rev-vdW-DF2 gives a sheet of SnGeSeTe (Pm) (1 layer) (remark: doubtful) an energy of cleavage of 0.52 J m-2.

PBE+D3(BJ) predicts that an isolated sheet of BiSb7Te12 (R3m) (2L) has an energy of cleavage of 0.48 J m-2.

r²SCAN+D3(BJ) predicts that an isolated sheet of ZrTe5 (Cmcm) (3L) (remark: doubtful) has an energy of cleavage of 0.28 J m-2.

LDA gives an isolated sheet of ε-InSe (3L) an energy of cleavage of 0.16 J m-2.

r²SCAN+rVV10 gives an isolated sheet of W4S3O5 (Cm) (2L) an energy of cleavage of 0.32 J m-2.

r²SCAN+rVV10 gives an isolated sheet of Sn2SSe (Amm2) (1-layer-thick film) an energy of cleavage of 0.49 J m-2.

PBE+D3(BJ) gives an isolated sheet of BiSbSeTe2 (C2/m) (2L) an energy of cleavage of 0.45 J m-2.

PBE+D3(BJ) gives an isolated sheet of BiSbS3 (P21/m) (3L) an energy of cleavage of 0.33 J m-2.

PBE+D3(BJ) predicts that an isolated sheet of Hf2TiSe3Te3 (Cm) (1-layer-thick film) has an energy of cleavage of 0.49 J m-2.

PET-MAD-S 1.6+D3(BJ) (machine-learned potential) gives a sheet of HfZr2Se6 (R-3) (1 layer) an energy of cleavage of 0.34 J m-2.

PBE+D3(BJ) gives an isolated sheet of NiSe (P4/nmm) (4L) an energy of cleavage of 0.88 J m-2.

rev-vdW-DF2 gives an isolated sheet of Sc2Ge2S5 (P-3m1) (1-layer-thick film) an energy of cleavage of 0.29 J m-2.